DFT results

methylated a-SiO2 (SiOCH model) with 2.8 Si-CH3 and 1.4 OH per nm², reaction O-H* + HfCp(OMe)3 → O-Hf(C5H5)(OMe)2* + MeOH (HfCp(OMe)3 = (cyclopentadienyl)trimethoxohafnium), 1.45 nm² cell, gas at 10 Pa
functional: transition-state theory on ωB97M-V//r2SCAN+rVV10
remark: r2SCAN+rVV10 missed its lab check on sticking probabilities; one patch of a glass that a learned potential made; the slab may have a lower form
Arrhenius activation energy of the reaction from the adsorbed state (250 °C): 0.29 eV
log10 of the rate constant of the reaction from the adsorbed state in s⁻¹ (250 °C): 10.4
log10 of the reverse rate constant in s⁻¹ (250 °C): 7.7
log10 of the reaction probability per collision (250 °C): -0.8

a-Si3N4 with 4.3 NH2/nm² and 4.3 NH/nm², reaction FC6H4NH2 → C6H5FN* + H* (by N-H scission, opening one of the surface's Si-N bonds), 1.16 nm² cell, gas at 10 Pa
functional: transition-state theory on r2SCAN+rVV10
remark: this method missed its lab check on sticking probabilities; a lower path may exist; its edge-sharing tetrahedra may be unusually reactive; one patch of a glass that a learned potential made; the adsorbed and transition states count from slightly different forms of the surface; the slab has a lower form
Arrhenius activation energy of the reaction from the adsorbed state (250 °C): 1.45 eV
log10 of the prefactor of the reaction from the adsorbed state in s⁻¹ (250 °C): 12.1
log10 of the rate constant of the reaction from the adsorbed state in s⁻¹ (250 °C): -1.9
log10 of the forward rate per site in s⁻¹, ignoring the reverse reaction (250 °C): -7.5